We ran DFT (PBEsol) on Sb substituting for Sn in SnGe6Si (space group P3m1) (1 in 4) (remark: doubtful) and found that its density of states N(E) averaged over approximately E_F ± 0.4 eV is 0.140 states/eV per atom.
We ran DFT (PBE) on the (010) surface plane of Ta2VC3 (space group Immm) (8.7 Å slab) and found that its WF is 3.89 eV.
We ran r²SCAN+D3(BJ) on the (11-20) surface plane of magnesium germanium nitride (space group P3m1) (4.9 Å slab) and found that its CBM depth below vacuum is 4.18 eV.
We ran DFT (PBEsol) on a neutral indium-site vacancy (V_In) (next to 1 As and 3 P) in ordered InP0.5As0.5 (space group R3m) (vs. pure elements, 28 atoms/cell) (remark: doubtful: it includes the strain energy of another functional's geometry) and found that its energy of formation is 4.33 eV.
We ran r²SCAN+D3(BJ)-ATM on the (100) surface plane of KNa2AsO4 (space group I-42m) (5.7 Å slab) and found that its valence band maximum below the vacuum level is 6.20 eV.
When the (11-20) surface plane of TiNbC2 (space group R-3m) (9.3 Å slab) is calculated with DFT (PBEsol), the E_surf is 3.73 J m-2.
When the (001) surface plane of molybdenum dioxide (space group Fd-3m) (8.1 Å slab) is calculated with LDA+U, the valence band maximum below the vacuum level is 4.69 eV.
When the (11-20) surface of RbSbF6 (space group R-3) (15.5 Å film) is calculated with DFT (r2SCAN), the avg. NN distance r_NN is 2.023 Å, the distance between the top and bottom atomic planes of the slab is 14.38 Å and the closest atom–atom distance is 1.883 Å.
We ran MACE-MPA-0 (machine-learned potential) on Cr4Fe3RuN2 (space group I4/mmm) and found that its VRH shear modulus G is 120.0 GPa, its modulus of elasticity (Hill average) is 301.4 GPa, its Γ-point frequency of the computational cell's topmost phonon branch is 605.5 1/cm, its VRH Poisson's ratio is 0.256, its v_L (polycrystal) is 6.779 km/s and its aggregate shear-wave velocity V_S is 3.885 km/s.
We ran DFT (PBE) on Fe4Ni3 (space group C2/m) and found that its magnetic moment per atom is 1.73 μB per atom.
We ran DFT (PBE) on the (110) surface plane of chalcopyrite beryllium silicon nitride (space group I-42d) (10.1 Å slab) and found that its E_surf is 2.41 J m-2.
When ordered Sr0.5Ca0.5MgO4 (space group P-1) is calculated with DFT (PBEsol), the volume per atom is 11.4 Å³/atom.